DFT results

Crystal & Space group & Functional & Result \\
\hline
tetragonal Ba2Gd2O5 & P4mm, no. 99 & r2SCAN meta-GGA & nearest neighbours (Gd–O) 2.15 Å; nearest neighbours (Ba–O) 2.66 Å \\
BaY2Si2O7F2 & P-1 & r2SCAN meta-GGA & nearest neighbours (Si–O) 1.60 Å; nearest neighbours (Y–F) 2.19 Å; nearest neighbours (Y–O) 2.24 Å; nearest neighbours (Ba–F) 2.62 Å \\
Fe2BP3O12 & P63/m & r2SCAN+U & nearest neighbours (B–O) 1.36 Å; nearest neighbours (P–O) 1.51 Å; nearest neighbours (Fe–O) 1.93 Å \\
monoclinic CdTeAt & C2/m, no. 12 & r2SCAN+rVV10 & nearest neighbours (Te–Te) 2.81 Å; nearest neighbours (Cd–Te) 2.83 Å; nearest neighbours (Cd–At) 2.92 Å \\
cubic MgHg3Te4 & P-43m, no. 215 & r2SCAN+rVV10 & nearest neighbours (Mg–Te) 2.79 Å; nearest neighbours (Hg–Te) 2.83 Å \\
Ag2BeGeS4 & I-4 & r2SCAN meta-GGA & nearest neighbours (Be–S) 2.12 Å; nearest neighbours (Ge–S) 2.23 Å; nearest neighbours (Ag–S) 2.55 Å \\
tetragonal La16Ni8O33 & I-4, no. 82 & r2SCAN meta-GGA & nearest neighbours (Ni–O) 1.92 Å; nearest neighbours (La–O) 2.33 Å \\
cubic Zr4CN3 & Pm-3m, no. 221 & r2SCAN meta-GGA & nearest neighbours (Zr–C) 2.31 Å; nearest neighbours (Zr–N) 2.31 Å \\
rhombohedral Mg2SeS & R-3m, no. 166 & r2SCAN meta-GGA & nearest neighbours (Mg–S) 2.64 Å; nearest neighbours (Mg–Se) 2.70 Å \\
tetragonal hafnium zirconate & P-4m2, no. 115 & r2SCAN meta-GGA & nearest neighbours (Hf–O) 2.06 Å; nearest neighbours (Zr–O) 2.07 Å \\
TiS3 & P21/m & r2SCAN+rVV10 & nearest neighbours (S–S) 2.04 Å; nearest neighbours (Ti–S) 2.46 Å \\
tetragonal Cu2NbSe4 & P-42m, no. 111 & r2SCAN+rVV10 & nearest neighbours (Cu–Se) 2.41 Å; nearest neighbours (Nb–Se) 2.43 Å \\
chalcopyrite CaGeN2 & - & r2SCAN meta-GGA & nearest neighbours (Ge–N) 1.87 Å; nearest neighbours (Ca–N) 2.41 Å \\
monoclinic MoAl3 & C2/m, no. 12 & r2SCAN meta-GGA & nearest neighbours (Mo–Al) 2.56 Å; nearest neighbours (Al–Al) 2.64 Å \\
tetragonal antiperovskite Cr3AsN & - & r2SCAN meta-GGA & nearest neighbours (Cr–N) 1.98 Å; nearest neighbours (Cr–As) 2.46 Å \\
monoclinic Cu5Sn2S7 & C2, no. 5 & r2SCAN meta-GGA & nearest neighbours (Cu–S) 2.27 Å; nearest neighbours (Sn–S) 2.43 Å \\